First-principles data

Formula	Space group	System	Method	Remark	Result	observed
LiNbO3-type ZnGeO3	R3c	neutral Zn-on-Ge antisite, 40-atom cell	MS2	-	theoretical largest gap near E<sub>F</sub> 1.986 eV; theoretical energy gap between occupied and unoccupied states 0.000 eV	-
CrMnSe<sub>2</sub>	P-3m1	-	PBE	not the ground state; without LO-TO splitting	highest Γ-point phonon frequency 227 cm⁻¹	-
Mn2ZrTiO6	R3	neutral O interstitial, 40-atom cell	BLYP	-	net spin magnetization integrated over the cell 0.000 Bohr magnetons; max. atomic spin moment m<sub>s</sub> 4.421 Bohr magnetons	-
Ti<sub>3</sub>AlN	Pm-3m	-	LAK	-	volume 14.3 Å3/atom	-
PdCrSb<sub>2</sub>	-	(10-10) surface slab, about 7 Å thick, with As for the outermost Sb	PBEsol	-	magnetization M 0.70 Bohr magnetons per atom	-
SnPtS<sub>4</sub>	P2/m	-	LDA	-	electron effective mass 0.46 mₑ	-
TaSn<sub>2</sub>S<sub>5</sub>Se	Cm	two-dimensional structure, 2 layers	r2SCAN+rVV10	-	cleaving energy 0.28 J/m²	-
RuCoNiGe<sub>6</sub>	Imm2	-	PBEsol	-	volume 15.4 Å3/atom	-
HfGeO4	I41/a	Zr substituting for Hf, 1 in 4	PBE	-	substitution energy 0.12 eV	-
AlGaN<sub>2</sub>	P3m1	-	PBE0@PBE	-	theoretical E<sub>g</sub> (direct) 4.865 eV	-
AlP (aluminium phosphide)	I-4m2	Pb-on-Al substitution, under -0.8% of biaxial strain in the (001) plane, 6.25% Pb	LDA	doubtful: the moment doesn't fit the electron count, so bands are partly filled on this k-mesh	net spin magnetization integrated over the cell 0.884 Bohr magnetons; max. atomic spin moment m<sub>s</sub> 0.098 Bohr magnetons	-
InAlN<sub>2</sub>	I-42d	neutral missing N atom, 32-atom cell	LDA	doubtful	net spin magnetization integrated over the cell 0.000 Bohr magnetons; max. atomic spin moment m<sub>s</sub> 0.000 Bohr magnetons	-
ZrSiTe (zirconium silicon telluride)	P4/nmm	(100) surface, 9.2 Å film	rSCAN	-	work function 4.53 eV	-
rock-salt manganese monoxide	Fm-3m	-	PBEsol	not the ground state	average DOS within approximately ±0.2 eV of the Fermi level 0.457 states/eV per atom; Fermi velocity averaged over the Fermi surface 3.562 10⁵ m/s; spin polarization P close to the Fermi level 42.88 %; max. atomic spin moment m<sub>s</sub> 4.024 Bohr magnetons	ordered moment = 5 μB (for Mn, neutron diffraction)
(11-20)-oriented BaMg<sub>2</sub>P<sub>2</sub> surface	P-3m1	6.6 Å film	PBE0@PBE	-	ionization energy 4.61 eV	-
(11-20)-oriented Pb<sub>3</sub>Ge<sub>2</sub>Si surface	P3m1	4.5 Å film	PET-OMAD-S (machine-learned potential)	-	surface formation energy 0.54 J/m²	-